Computed values

the surface reaction CH3N_ads → CH3_ads + N_ads on HfN(100) terminated by both Hf and N atoms was studied in r2SCAN+rVV10//rev-vdW-DF2 (remark: the same calculation in rev-vdW-DF2 missed its lab check; the program warned about an electronic state), where its activation barrier from the adsorbed reactant equals 2.09 eV.
Within r2SCAN ΔSCF on r2SCAN+rVV10 geometries, a Cl atom (in ClF; bonded to F, and to Ru of the surface) of reacted ClF3 (split into ClF2 (on Ru) and F (on Ru)) on Ru(0001) with 1 ML of H in fcc sites (adsorbate coverage of 0.99 per nm²) (remark: not checked against measurements; other products may be lower) is found to have a core-level Cl 2p3/2 binding-energy shift (relative to Cl bonded to 3 F in gaseous ClF3, after adding the adsorbate-free surface's work function) of -8.54 eV, an initial-state part of the Cl 2p3/2 shift (relative to Cl bonded to 3 F in gaseous ClF3, after adding the adsorbate-free surface's work function) of -4.18 eV and a final-state (screening) part of the Cl 2p3/2 shift (relative to Cl bonded to 3 F in gaseous ClF3, after adding the adsorbate-free surface's work function) of -4.36 eV.
HI adsorbed on a free monolayer of MoS2 (coverage 0.72 per nm², intact) was studied in r2SCAN+rVV10, where its deformation energy of the surface equals 0.00 eV, its deformation energy of the adsorbate equals 0.00 eV, its interaction energy of the deformed adsorbate and surface equals -0.20 eV, its nonlocal dispersion term of the adsorption energy equals -0.14 eV, its zero-point energy change on adsorption equals 0.02 eV and its highest harmonic wavenumber of the adsorbate equals 2280 cm-1.
Sn_W defect in a free-standing 2H-WSe2 monolayer was studied in r2SCAN+rVV10 (remark: a lower bound, as the guest's own compounds aren't counted; not checked against measurements), where its formation energy when neutral (W-rich, with Sn from α-Sn) equals 4.17 eV and its formation energy when neutral (Se-rich, with Sn from α-Sn) equals 2.55 eV.
dissociative electron attachment to gas-phase HfClBr2 yielding Cl⁻ and HfBr2 was studied in PBE0-D3(BJ)//ωB97X-D3(BJ) (remark: not checked against measurements), where its thermochemical threshold energy at 0 K equals 1.71 eV.
La4Al5Br2 [Cmmm, no. 65] (at the r2SCAN equilibrium geometry, lattice constants ordered c < a < b) was studied in r2SCAN meta-GGA, where its ballistic conductance per area (across the (001) plane) equals 0.192 ×10¹⁵ S/m², its ballistic conductance per area (across the (100) plane) equals 0.122 ×10¹⁵ S/m², its ballistic conductance per area (across the (010) plane) equals 0.127 ×10¹⁵ S/m², its ballistic conductance per area (across the (110) plane) equals 0.135 ×10¹⁵ S/m², its ballistic conductance per area (across the (101) plane) equals 0.189 ×10¹⁵ S/m² and its ballistic conductance per area (across the (011) plane) equals 0.192 ×10¹⁵ S/m².
gaseous SiH2(nBu)⁻ (singlet, anion of: butyldihydridosilicon) was studied in ωB97X-D3(BJ), where its Si-H distance (center to ligand) equals 1.546 Å, its Si-C distance (center to ligand) equals 1.956 Å, its C-Si-H angle equals 97 degrees and its H-Si-H angle equals 95 degrees.
interstitial N at the Σ5 (310)[001] symmetric tilt grain boundary in CsCl-type RuAl (1.18 solute atoms per nm²) was studied in r2SCAN + Landauer transport (remark: this method missed its lab check on pure metals' clean boundaries; may not be converged), where its specific resistance added to the clean boundary's equals 0.24 fΩ m², its specific resistance equals 2.63 fΩ m², its mean electron reflection probability equals 77.5 % and its Landauer conductance per area equals 0.2949 ×10¹⁵ S/m².
An ordered monolayer of the thiol C12H26S (R-SH → RS* + ½ H2, R = dodecyl) on bare Ag(111) was studied in optB88-vdW on rev-vdW-DF2 geometries (remark: this kind of calculation missed its lab check; without the metal adatoms that real thiolates bind), where its packing density with the lowest energy per molecule (out of 3.97, 4.63 and 5.56) equals 4.63 molecules/nm².
the reaction COOH* → CO2* + H* on Al-terminated γ-TiAl(110) was studied in RPBE//rev-vdW-DF2 (remark: not checked against measurements), where its reaction energy (each species adsorbed separately) equals -0.95 eV.
An O atom (bonded to 2 In, 1 Ga and 1 Zn; 2.49 Å from the defect) at an O vacancy (charge +2; the missing O was bonded to 1 In, 1 Ga and 2 Zn; nearest metals Zn at 2.0 Å, Ga at 2.1 Å, In at 2.3 Å, Zn at 2.8 Å and Zn at 3.0 Å) in amorphous In-Ga-Zn-O (In:Ga:Zn = 5:1:6) was studied in r2SCAN meta-GGA (remark: not checked against measurements; a learned potential made the glass; without the cell's charged background, about 0.2 eV higher per unit of positive charge; with the core hole its sign may differ), where its initial-state O 1s binding-energy shift (relative to its element's mean in the defect-free film) equals 0.68 eV and its initial-state O 1s binding-energy shift (relative to the same atom without the defect) equals 0.62 eV.
Within TASK on r2SCAN geometries, F-43m 3C-SiC with Ga impurities filling 6.25% of the Si sites (N_Ga = 3.0×10²¹ cm⁻³) (without spin-orbit coupling, periodic arrangement of neutral dopant atoms, undoped bulk r2SCAN cell dimensions) (remark: the same calculation in HSE06 missed its lab check) is found to have a calculated change in the band gap on doping (between the host-like band edges) of 0.015 eV.